DFT results

Sn2Hg2Ag4Se7S (space group No. 6); HSE (remark: doubtful: it includes the strain energy of another functional's geometry); ΔE_mix vs. Pmn21 Ag2HgSnSe4 and Pmn21 Ag2HgSnS4: 0.402 meV/atom